Calculated properties

compound  symmetry  case  method  remark  result
CuK4RbO2Se  P4/mmm  neutral Cu monovacancy, 36-atom cell  DFT (PBEsol)  -  net magnetic moment of the simulation cell (spin only) 1 Bohr magnetons; maximum spin magnetic moment on a single atom 0.247 Bohr magnetons
HgCd2Te3  C2  vanadium incorporated on the Cd sublattice, 5.56% V  hybrid DFT (HSE06)  -  net magnetic moment of the simulation cell (spin only) 3 Bohr magnetons; maximum spin magnetic moment on a single atom 2.617 Bohr magnetons
Cu3Au-type Pt3Mn  -  Al incorporated on the Pt sublattice, 1 in 24  hybrid DFT (HSE06)  doubtful  net magnetic moment of the simulation cell (spin only) 38.26 Bohr magnetons
ZrLa2CaO6  R3  Ce incorporated on the La sublattice (site 2 of 2), 1 in 6  DFT (r2SCAN)  -  net magnetic moment of the simulation cell (spin only) 1 Bohr magnetons; maximum spin magnetic moment on a single atom 0.971 Bohr magnetons
NiLa2Ba2Te2O12  R-3  neutral La monovacancy, 38-atom cell  r2SCAN+rVV10  -  net magnetic moment of the simulation cell (spin only) 7 Bohr magnetons; maximum spin magnetic moment on a single atom 1.901 Bohr magnetons
Bi2CaO6  P42/mnm  neutral O monovacancy (site 1 of 2), 36-atom cell  r2SCAN+rVV10  -  net magnetic moment of the simulation cell (spin only) 0.000 Bohr magnetons; maximum spin magnetic moment on a single atom 0.000 Bohr magnetons
Cs2BrClF2  I4mm  neutral Cl vacancy, 30-atom cell  AM05  -  net magnetic moment of the simulation cell (spin only) 1 Bohr magnetons; maximum spin magnetic moment on a single atom 0.680 Bohr magnetons
Al4CO4  Cmc21  H incorporated on the O sublattice (site 2 of 3), 1 in 16  r2SCAN+D3(BJ)-ATM  -  net magnetic moment of the simulation cell (spin only) 1 Bohr magnetons; maximum spin magnetic moment on a single atom 0.081 Bohr magnetons
Mn2TaS6  -  Se incorporated on the S sublattice (next to 2 Mn and 1 Ta) in a sheet, 1 in 18  hybrid DFT (HSE06)  -  net magnetic moment of the simulation cell (spin only) 16 Bohr magnetons; maximum spin magnetic moment on a single atom 3.129 Bohr magnetons
NaBS2  R-3c  As incorporated on the S sublattice (2-fold site), 1 in 24  DFT (r2SCAN)  -  net magnetic moment of the simulation cell (spin only) 1 Bohr magnetons; maximum spin magnetic moment on a single atom 0.226 Bohr magnetons
TiPtSi  Pnma  Mn substituting for Pt, 1 in 8  MS2  -  net magnetic moment of the simulation cell (spin only) 3 Bohr magnetons; maximum spin magnetic moment on a single atom 2.672 Bohr magnetons
SrCaGe  F-43m  Lu substituting for Ca, 1 in 8  DFT (r2SCAN)  doubtful: the moment doesn't fit the electron count, so bands are partly filled on this k-mesh  net magnetic moment of the simulation cell (spin only) 0.778 Bohr magnetons; maximum spin magnetic moment on a single atom 0.031 Bohr magnetons
Hg2NiTeO6  R-3  neutral Hg vacancy, 40-atom cell  BEEF-vdW  not the ground state  net magnetic moment of the simulation cell (spin only) 9.998 Bohr magnetons; maximum spin magnetic moment on a single atom 1.695 Bohr magnetons
SnTiHf2S8  P3m1  neutral S monovacancy (site 4 of 8), 36-atom cell  r2SCAN+D3(BJ)  -  net magnetic moment of the simulation cell (spin only) 1.955 Bohr magnetons; maximum spin magnetic moment on a single atom 0.534 Bohr magnetons
orthorhombic SiS2  -  Rh incorporated on the Si sublattice, 25% Rh  r2SCAN+rVV10  -  net magnetic moment of the simulation cell (spin only) 1 Bohr magnetons; maximum spin magnetic moment on a single atom 0.478 Bohr magnetons
Mo3VSeTe7  P3m1  Br substituting for Te (site 6 of 7), 1 in 21  r2SCAN+rVV10  doubtful  net magnetic moment of the simulation cell (spin only) 4 Bohr magnetons; maximum spin magnetic moment on a single atom 1.562 Bohr magnetons
orthorhombic CuGeO3  Pmma  vanadium incorporated on the Ge sublattice, 1 in 8  rVV10  not the ground state  net magnetic moment of the simulation cell (spin only) 7 Bohr magnetons; maximum spin magnetic moment on a single atom 0.619 Bohr magnetons
AlIn3N2P2  Amm2  neutral P monovacancy, 32-atom cell  hybrid DFT (HSE06)  doubtful  net magnetic moment of the simulation cell (spin only) 0.250 Bohr magnetons; maximum spin magnetic moment on a single atom 0.021 Bohr magnetons
Sr2CuP2O8  C2/m  neutral O vacancy (site 1 of 3), 26-atom cell  r2SCAN+D3(BJ)  not the ground state  net magnetic moment of the simulation cell (spin only) 2 Bohr magnetons; maximum spin magnetic moment on a single atom 0.642 Bohr magnetons
AgFeZr2F11  C2/m  Ta substituting for Zr, 1 in 4  DFT (r2SCAN)  -  net magnetic moment of the simulation cell (spin only) 9 Bohr magnetons; maximum spin magnetic moment on a single atom 3.561 Bohr magnetons
Zn6CdMgS8  P-42m  neutral Zn monovacancy (site 2 of 3), 32-atom cell  DFT (LDA)  doubtful: the moment doesn't fit the electron count, so bands are partly filled on this k-mesh  net magnetic moment of the simulation cell (spin only) 0.575 Bohr magnetons; maximum spin magnetic moment on a single atom 0.078 Bohr magnetons
LaAcCs2S4  P2/m  neutral Cs monovacancy (site 1 of 2), 32-atom cell  HLE17  -  net magnetic moment of the simulation cell (spin only) 1.021 Bohr magnetons; maximum spin magnetic moment on a single atom 0.108 Bohr magnetons
1T-PtS2  -  Nb incorporated on the Pt sublattice, 1 in 9  rVV10  doubtful  net magnetic moment of the simulation cell (spin only) 0.000 Bohr magnetons; maximum spin magnetic moment on a single atom 0.000 Bohr magnetons
tetragonal TiSrO3  -  F incorporated on the O sublattice (6-fold site), 4.17% F  DFT (PBEsol)  doubtful  net magnetic moment of the simulation cell (spin only) 0.414 Bohr magnetons; maximum spin magnetic moment on a single atom 0.048 Bohr magnetons
PdCaF5  C2/c  O incorporated on the F sublattice (site 1 of 3), 10% O  DFT (PBEsol)  -  net magnetic moment of the simulation cell (spin only) 1 Bohr magnetons; maximum spin magnetic moment on a single atom 0.556 Bohr magnetons
β-SO3  -  Pt incorporated on the S sublattice, 12.5% Pt  PBEsol+SOC  -  net magnetic moment of the simulation cell (spin only) 1.936 Bohr magnetons; maximum spin magnetic moment on a single atom 0.551 Bohr magnetons; maximum absolute local orbital moment 0.030 Bohr magnetons
Sn3Ti2S6Se4  P3m1  neutral S monovacancy (site 2 of 6), 45-atom cell  mBEEF  doubtful: the moment doesn't fit the electron count, so bands are partly filled on this k-mesh  net magnetic moment of the simulation cell (spin only) 1.703 Bohr magnetons; maximum spin magnetic moment on a single atom 0.629 Bohr magnetons
ZrS3  P21/m  Fe incorporated on the S sublattice (site 1 of 3), 2.78% Fe  CAM-B3LYP  -  net magnetic moment of the simulation cell (spin only) 2 Bohr magnetons; maximum spin magnetic moment on a single atom 2.719 Bohr magnetons
BaCoP2O7  P-1  Si substituting for P (site 1 of 2), 1 in 12  DFT (PBEsol)  -  net magnetic moment of the simulation cell (spin only) 19 Bohr magnetons; maximum spin magnetic moment on a single atom 2.613 Bohr magnetons
ZnNi2Co  I4/mmm  Pt incorporated on the Co sublattice, 1 in 8  r2SCAN+rVV10  doubtful  net magnetic moment of the simulation cell (spin only) 20.9 Bohr magnetons
TaOCl2Br  C2/m  neutral Br vacancy, 30-atom cell  vdW-DF2  -  net magnetic moment of the simulation cell (spin only) 1 Bohr magnetons; maximum spin magnetic moment on a single atom 0.319 Bohr magnetons
VSc2MgO6  P1  neutral Ar in an interstitial position, 30-atom cell  optPBE-vdW  -  net magnetic moment of the simulation cell (spin only) 3 Bohr magnetons; maximum spin magnetic moment on a single atom 0.918 Bohr magnetons